Calculated properties

orthorhombic MgCuAgI4 (Ama2) was studied in r²SCAN, where its ΔHf equals -0.8 eV per atom. Within LDA, trigonal LaBiCu2O4 (P-3m1) is found to have a ΔHf of -1.7 eV per atom. cubic Hf2Fe6B (Fm-3m) was studied in PET-OMat-S (machine-learned potential), where its ΔHf equals -0.2 eV per atom. Within rVV10, triclinic C6H4F4Br2P2 (P-1) is found to have a ΔHf of -0.5 eV per atom. Within r2SCAN+D3(BJ), VS2 (Fmm2) is found to have a ΔHf of -1.1 eV per atom. Within r²SCAN, orthorhombic TaNbW6 (Cmmm) is found to have a ΔHf of -0.1 eV per atom. Within r²SCAN, cubic Cs2NaIrCl6 (Fm-3m) is found to have a ΔHf of -1.7 eV per atom. Within MS-PBEl, tetragonal Zr2GeBiTe2 (P-4m2) (remark: doubtful: it includes the strain energy of another functional's geometry) is found to have a ΔHf of -0.7 eV per atom. Within PBEsol, monoclinic Co3AuNi4 (Cm) is found to have a ΔHf of 0.1 eV per atom. Within PBEsol, tetragonal Ag12InSn2 (I4/m) is found to have a ΔHf of 0.0 eV per atom. Within r2SCAN+SOC, hexagonal LuGa2 (P6/mmm) is found to have a ΔHf of -0.6 eV per atom. orthorhombic CaPd3Ge (Imma) was studied in PBEsol, where its ΔHf equals -0.6 eV per atom. rhombohedral Al5NAs2Bi2 (R3m) was studied in PET-OMat-S (machine-learned potential), where its ΔHf equals 0.0 eV per atom. Hf2WNi4Ge4 (Immm) was studied in MACE-MPA-0 (machine-learned potential), where its ΔHf equals -0.4 eV per atom. ZnCdSb8 (P-1) was studied in HSE06 (remark: doubtful: it includes the strain energy of another functional's geometry), where its ΔHf equals 0.1 eV per atom. Within r²SCAN, tetragonal HfNbO4 (P-421m) is found to have a ΔHf of -3.3 eV per atom.